First-principles data

ordered In0.25Al0.75N (space group Amm2, orthorhombic), biaxial ε∥ = +3%, (001) plane by HSE => calculated bandgap energy 3.14 eV